Simulation summary

At the CCSD(T)//ωB97X-D3(BJ) level, the gas-phase dissociative electron attachment e⁻ + CH2NH2 → CH2=NH + H⁻ (parent molecule: aminomethyl radical) (remark: not checked against measurements) shows a thermochemical threshold energy at 0 K of 0.82 eV.

At the PBE0-D3(BJ) level, the gas-phase reaction MoCl5(thf) → MoCl5 + THF (thf: tetrahydrofuran) (remark: this method missed its lab check) shows a bond dissociation enthalpy at 298 K of 78.2 kJ/mol and a reaction entropy at 298 K and 1 bar of 171 J/(mol K).

At the transition-state theory on r2SCAN+rVV10 level, the reaction MoF6 → MoF5* + F* on Cu(100) (clean surface) (1.01 nm² cell, gas at 10 Pa) (remark: this method missed its lab check on sticking probabilities) shows a Arrhenius activation energy of the reaction from the adsorbed state (250 °C) of 0.79 eV, a log10 of the prefactor of the reaction from the adsorbed state in s⁻¹ (250 °C) of 11.6, a log10 of the rate constant of the reaction from the adsorbed state in s⁻¹ (250 °C) of 4.0, a log10 of the reverse rate constant in s⁻¹ (250 °C) of 7.4 and a log10 of the forward rate per site in s⁻¹, ignoring the reverse reaction (250 °C) of 3.8.

According to r2SCAN on HSE06 geometries, interstitial F next to interstitial H in InGaZnO4 in P2/m (Ga and Zn ordered in rows, charge +1, spin 1/2, about C1 symmetry, nucleus: O with 2 Ga at 1.81 to 2.07 Å and 1 Zn at 2.02 Å, 2.25 Å from the atom with the most spin) (remark: a lower, rearranged state exists; in a test radical the isotropic part was over 25% off the all-electron value) has an isotropic ¹⁷O hyperfine coupling a of -57.1 MHz and an axial ¹⁷O hyperfine coupling b (A∥ = a + 2b) of -59.0 MHz.

According to ωB97M-V//ωB97X-D3(BJ), F-atom loss on electron ionization of gaseous CF2ClCF2Cl (products: CF2ClCFCl⁺ + F + 2 e⁻) (parent molecule: 1,2-dichlorotetrafluoroethane) has a thermochemical threshold energy at 0 K of 13.57 eV.

According to RPBE//PBE0-D3(BJ), the gas-phase reaction Al(hfac)(CH3)2 → Al(hfac)(CH2) + CH4 (hfac: hexafluoroacetylacetonate) (remark: not checked against measurements; a ground state's spin is unsure) has a reaction enthalpy at 298 K of 211.9 kJ/mol.

At the transition-state theory on r2SCAN+rVV10 level, the reaction O-H* + O-HfCl3* → (O)2HfCl2* + HCl (later ligand exchange; following O-H* + HfCl4 → O-HfCl3* + HCl; the grafted Hf is bonded to two O and one OH of the surface) on hydroxylated HfO2 (monoclinic) (-111), 2.3 terminal + 2.3 bridging OH/nm^2 (1.31 nm² cell) (remark: this method missed its lab check on barriers; the products lie above the transition state) shows a log10 of the rate constant of crossing the barrier in s⁻¹ (100 °C) of -6.1, a log10 of the rate constant of crossing the barrier in s⁻¹ (200 °C) of -1.9, a log10 of the rate constant of crossing the barrier in s⁻¹ (300 °C) of 0.8 and a log10 of the rate constant of crossing the barrier in s⁻¹ (400 °C) of 2.7.

At the DD-PBE0 on r2SCAN geometries level, H-free amorphous silicon oxycarbide (9% C) with one extra La atom (charge 0, mean over cells' lowest sites) (remark: not checked against measurements; the glass is a bond-switching model) shows a solution energy (against a free La atom) of -4.36 eV.

At the r2SCAN+rVV10//rev-vdW-DF2 level, the reaction AlH* → Al* + H* on W(110) (remark: this method puts whole depositions too far uphill) shows a reaction energy (each species adsorbed separately) of -0.43 eV.

According to r2SCAN with semicore states, a Zn atom (bonded to 4 O at 1.92 to 2.03 Å) in amorphous In-Ga-Zn-O (In:Ga:Zn = 1:3:6) (defect-free, quenched sample 2) (remark: such values missed their lab check; a learned potential made the glass) has a quadrupole coupling C_Q of ⁶⁷Zn of -17.2 MHz.

At the scalar-relativistic MP2 level, a free pair of neutral gallium and silver atoms (lowest electronic state found, relative to the separate atoms) (remark: not checked against measurements) shows an interaction energy (0.7 Å apart) of 664.7 eV, an interaction energy (0.8 Å apart) of 407.3 eV, an interaction energy (0.9 Å apart) of 256.9 eV, an interaction energy (1 Å apart) of 163.7 eV, an interaction energy (1.1 Å apart) of 102.4 eV and an interaction energy (1.2 Å apart) of 63.59 eV.

According to r2SCAN+rVV10, Y-doped t-ZrO2 (P42/nmc, 6.25% cation substitution, 1.56% of O sites vacant for charge compensation, dopants filling successive cation planes normal to the polar-phase c axis) (stress-free, Zr30Y2O63 cell) has a volume per cation site of 33.70 Å³.